Computed values

When BiSnO2Cl (I4mm, No. 107) is calculated with r2SCAN+rVV10, the ρ is 7.05 g/cm³, the decomposition energy (negative if stable) is 45 meV per atom and the E_coh is 4.07 eV/atom.
When CaMg4GeSb2 (R-3m) is calculated with r2SCAN, the ρ is 3.64 g/cm³, the decomposition energy (negative if stable) is 6 meV per atom and the E_coh is 2.92 eV/atom.
We ran r2SCAN on Sc3IrC4 (Immm) and found that its ρ is 6.69 g/cm³, its decomposition energy (negative if stable) is -19 meV per atom, its E_coh is 6.83 eV/atom and its density of states at the Fermi level is 0.28 per eV per atom.
When NaF2 (P21/m, No. 11) is calculated with r2SCAN+rVV10, the ρ is 2.62 g/cm³, the decomposition energy (negative if stable) is 16 meV per atom and the E_coh is 2.97 eV/atom.
When BaPtGe2Sb (I4mm, No. 107) is calculated with r2SCAN, the ρ is 8.40 g/cm³, the decomposition energy (negative if stable) is 13 meV per atom, the E_coh is 4.32 eV/atom and the density of states at the Fermi level is 0.25 per eV per atom.
When CsNdO2 (P63/mmc, No. 194) is calculated with PBE, the ρ is 6.22 g/cm³ and the decomposition energy (negative if stable) is -38 meV per atom. As measured, CsNdO2 (β-RbScO2 type, P-6m2) has a density of 6.28 g/cm³ (powder).
We ran PBE on HfGa4 (C2/m) (no spin) and found that its ρ is 8.66 g/cm³, its E_coh is 3.65 eV/atom and its density of states at the Fermi level is 0.32 per eV per atom.
We ran r2SCAN on RbMgCuC4 (I-4m2, No. 119) and found that its ρ is 1.80 g/cm³, its decomposition energy (negative if stable) is 668 meV per atom and its E_coh is 4.66 eV/atom.
We ran r2SCAN on LiAgZn2F6 (Immm, No. 71) and found that its ρ is 5.19 g/cm³, its decomposition energy (negative if stable) is 39 meV per atom and its E_coh is 3.65 eV/atom.
When Tm3NbO7 (Amm2, No. 38) is calculated with PBE, the ρ is 8.23 g/cm³ and the decomposition energy (negative if stable) is 53 meV per atom.
We ran r2SCAN on In17Mo4S32 (R3m, No. 160) and found that its ρ is 4.70 g/cm³, its decomposition energy (negative if stable) is 33 meV per atom and its E_coh is 3.74 eV/atom.
When Ca2Pb (Fm-3m, No. 225) is calculated with r2SCAN, the ρ is 4.37 g/cm³, the decomposition energy (negative if stable) is 16 meV per atom and the E_coh is 3.03 eV/atom.
We ran r2SCAN on LiBeVO4 (I-4, No. 82) and found that its ρ is 2.82 g/cm³, its decomposition energy (negative if stable) is 12 meV per atom and its E_coh is 5.70 eV/atom.
When Cs3TlF6 (P21/c) is calculated with r2SCAN, the ρ is 5.05 g/cm³, the decomposition energy (negative if stable) is -15 meV per atom and the E_coh is 3.59 eV/atom.
When Ni4BeAs (Pmn21, No. 31) is calculated with r2SCAN, the ρ is 8.36 g/cm³, the decomposition energy (negative if stable) is 34 meV per atom, the E_coh is 4.46 eV/atom and the density of states at the Fermi level is 0.32 per eV per atom.
When LiScAl2 (F-43m) is calculated with PBE, the ρ is 2.56 g/cm³, the E_coh is 3.34 eV/atom and the density of states at the Fermi level is 0.37 per eV per atom.